Compound; Case; Functional; Remark; Result
zinc blende SiC; Al in an interstitial position, +3 charge state, 1 × 10²⁰ defects per cm³, excluding phonon scattering by free carriers; r2SCAN + T-matrix and Boltzmann transport; "this method missed its lab check on dopants that give free carriers; the defect's scattering is probably a little low; may not be converged in the phonon mesh"; lattice thermal conductivity at 300 K (with only the defect's force-constant change, as if it had no mass) 316 W/(m K)
clean surface of Al2O3 in the amorphous phase; "surface O atom (bonded to 2 Al, and to Al of the adsorbate; level with the adsorbate-free surface's top heavy atom) beside intact adsorbed AlMe2Cl, coverage 0.90 × 10¹⁴ cm⁻²"; r2SCAN+rVV10; "one small patch, and a learned potential made the glass; at best metastable, as a reacted form is lower"; "shortest bond length O-Al 1.76 Å; longest bond length O-Al 1.85 Å; bond length O-Al (to the adsorbate) 1.81 Å"
α-cristobalite SiO2(101) slab terminated by 2.4 Me3SiO and 2.4 OH groups per nm² of surface; "F atom (in C2HF3O2; bonded to C; one of 3 alike) of reacted CF3COOH (turned into C3H4F3O2 (with CH3 from the slab, on Si)), coverage 0.61 × 10¹⁴ cm⁻²"; HSE06 ΔSCF on r2SCAN+rVV10 geometries; "not checked against measurements; one of several forms of this termination; other products may be lower"; core-level F 1s binding-energy shift (relative to F bonded to C in gaseous CF3COOH) -1.59 eV
Bi-substituted rutile TiO2 (16-f.u. supercell, 2 Bi_Ti, 1 oxygen vacancy); lowest-energy config. found, stress = 0, SG Cm, ideal rutile axes, a ≤ b; PBEsol on r2SCAN+rVV10 geometries; "not checked against measurements; the rutile cell can't hold a distortion that may lower it"; "mean Born effective charge of Bi along a 4.46 e; mean Born effective charge of Bi along b 4.46 e; mean Born effective charge of Bi along c 5.69 e; mean Born effective charge of Ti along a 6.04 e; mean Born effective charge of Ti along b 6.04 e; mean Born effective charge of Ti along c 7.09 e"